DFT results

| compound | system | theory | remark | thermochemical threshold E_th(0 K) [eV] |
|---|---|---|---|---|
| reaction RhOF(g) + e⁻ → RhO⁻(g) + F(g) | - | B2GP-PLYP-D3(BJ)//ωB97X-D3(BJ) | not checked against measurements | 2.53 |
| gas-phase dissociative ionization e⁻ + BH3(thf) → BH3 + THF⁺ + 2 e⁻ | thf: tetrahydrofuran | B2GP-PLYP-D3(BJ)//ωB97X-D3(BJ) | not checked against measurements | 10.13 |
| gas-phase dissociative electron attachment e⁻ + SiF(NHMe) → Si(NHMe) + F⁻ | - | ωB97M-V//ωB97X-D3(BJ) | not checked against measurements | 3.05 |
| gas-phase dissociative ionization e⁻ + SiH2(NEt2)2 → SiH(NEt2)2 + H⁺ + 2 e⁻ | - | r2SCAN-D4//ωB97X-D3(BJ) | not checked against measurements | 17.31 |